We ran r²SCAN+U on Rb2MgNiF6 [P4/mmm] and found that its per-atom electron population of the occupied Rb(4p) states is 6.0, its Rb 4p-band center vs. VBM (occupied states) is -7.16 eV, its per-atom electron population of the occupied Ni(3d) states is 8.1, its Ni 3d-band center vs. VBM (occupied states) is -1.45 eV, its per-atom electron population of the occupied F(2p) states is 5.8 and its F 2p-band center vs. VBM (occupied states) is -2.05 eV.

When LaNiCuAl5 [Imm2] is calculated with DFT (r2SCAN), the per-atom electron population of the occupied Cu(3d) states is 9.7, the copper 3d band centre (filled states only, Fermi level at zero) is -4.26 eV, the per-atom electron population of the occupied Al(3p) states is 2.2 and the aluminum 3p band centre (filled states only, Fermi level at zero) is -3.59 eV.

We ran DFT (r2SCAN) on CrTi3Se6 [R-3] and found that its per-atom electron population of the occupied Cr(3d) states is 4.8, its chromium 3d band centre (filled states only, Fermi level at zero) is -2.41 eV, its per-atom electron population of the occupied Ti(3d) states is 2.8, its titanium 3d band centre (filled states only, Fermi level at zero) is -2.85 eV, its per-atom electron population of the occupied Se(4p) states is 4.6 and its selenium 4p band centre (filled states only, Fermi level at zero) is -3.74 eV.

We ran DFT (r2SCAN) on CaMg14Al [Amm2] and found that its per-atom electron population of the occupied Al(3p) states is 3.6 and its aluminum 3p band centre (filled states only, Fermi level at zero) is -2.20 eV.

When Sr2NiRh3Sb4 [P-4m2] is calculated with DFT (r2SCAN), the per-atom electron population of the occupied Sb(5p) states is 3.6 and the antimony 5p band centre (filled states only, Fermi level at zero) is -3.61 eV.

We ran DFT (r2SCAN) on Y2PtAu3Ga4 [P-4m2] and found that its per-atom electron population of the occupied Ga(4s) states is 1.2, its gallium 4s band centre (filled states only, Fermi level at zero) is -7.04 eV, its per-atom electron population of the occupied Ga(4p) states is 2.4 and its gallium 4p band centre (filled states only, Fermi level at zero) is -3.51 eV.

We ran r²SCAN+U on RbIn2NpI6 [R3] and found that its per-atom electron population of the occupied Rb(4p) states is 6.0, its Rb 4p-band center vs. VBM (occupied states) is -11.01 eV, its per-atom electron population of the occupied In(5s) states is 2.0, its In 5s-band center vs. VBM (occupied states) is -2.92 eV, its per-atom electron population of the occupied In(5p) states is 0.9 and its per-atom electron population of the occupied Np(6d) states is 1.8.

When SrHfTe3 [C2] is calculated with r²SCAN+rVV10, the per-atom electron population of the occupied Hf(5d) states is 2.7, the per-atom electron population of the occupied Te(5s) states is 1.8, the Te 5s-band center vs. VBM (occupied states) is -10.54 eV, the per-atom electron population of the occupied Te(5p) states is 4.8 and the Te 5p-band center vs. VBM (occupied states) is -2.08 eV.

When ZrCoZn11 [C2/m] is calculated with DFT (r2SCAN), the per-atom electron population of the occupied Zr(4d) states is 3.8, the zirconium 4d band centre (filled states only, Fermi level at zero) is -1.91 eV, the per-atom electron population of the occupied Co(3d) states is 8.1, the cobalt 3d band centre (filled states only, Fermi level at zero) is -1.80 eV, the per-atom electron population of the occupied Zn(3d) states is 10 and the zinc 3d band centre (filled states only, Fermi level at zero) is -7.76 eV.

When La2Cu3AgGa4 [P-4m2] is calculated with DFT (r2SCAN), the per-atom electron population of the occupied Ag(4d) states is 9.7, the silver 4d band centre (filled states only, Fermi level at zero) is -5.27 eV, the per-atom electron population of the occupied Ga(4s) states is 1.2, the gallium 4s band centre (filled states only, Fermi level at zero) is -6.26 eV, the per-atom electron population of the occupied Ga(4p) states is 2.4 and the gallium 4p band centre (filled states only, Fermi level at zero) is -2.37 eV.

When Mg2MnVO6 [P1] is calculated with r²SCAN+U, the per-atom electron population of the occupied Mn(3d) states is 4.9, the Mn 3d-band center vs. VBM (occupied states) is -3.93 eV, the per-atom electron population of the occupied V(3d) states is 2.8, the V 3d-band center vs. VBM (occupied states) is -4.80 eV, the per-atom electron population of the occupied O(2p) states is 5.1 and the O 2p-band center vs. VBM (occupied states) is -3.66 eV.

We ran DFT (r2SCAN) on Mn2Pd8Sn [C2/m] and found that its per-atom electron population of the occupied Mn(3d) states is 5.4, its manganese 3d band centre (filled states only, Fermi level at zero) is -3.23 eV, its per-atom electron population of the occupied Pd(4d) states is 9.4, its palladium 4d band centre (filled states only, Fermi level at zero) is -2.80 eV, its per-atom electron population of the occupied Sn(5s) states is 1.3 and its tin 5s band centre (filled states only, Fermi level at zero) is -8.18 eV.

We ran DFT (r2SCAN) on Ba2PtAu [P2_1/m] and found that its per-atom electron population of the occupied Ba(5p) states is 6.0, its barium 5p band centre (filled states only, Fermi level at zero) is -14.09 eV, its per-atom electron population of the occupied Pt(5d) states is 9.5, its platinum 5d band centre (filled states only, Fermi level at zero) is -2.60 eV, its per-atom electron population of the occupied Au(5d) states is 9.8 and its gold 5d band centre (filled states only, Fermi level at zero) is -4.77 eV.

We ran r²SCAN+U on LuCoO2 [R-3m] and found that its per-atom electron population of the occupied O(2p) states is 5.0 and its O 2p-band center vs. VBM (occupied states) is -5.10 eV.

We ran DFT (r2SCAN) on LaAlGe2 [Cmcm] and found that its per-atom electron population of the occupied Ge(4s) states is 1.4, its germanium 4s band centre (filled states only, Fermi level at zero) is -8.66 eV, its per-atom electron population of the occupied Ge(4p) states is 2.8 and its germanium 4p band centre (filled states only, Fermi level at zero) is -3.20 eV.

When CoO2 [Pnnm] is calculated with r²SCAN+U, the per-atom electron population of the occupied Co(3d) states is 7.1, the cobalt 3d band centre (filled states only, Fermi level at zero) is -3.21 eV, the per-atom electron population of the occupied O(2p) states is 4.8 and the oxygen 2p band centre (filled states only, Fermi level at zero) is -4.17 eV.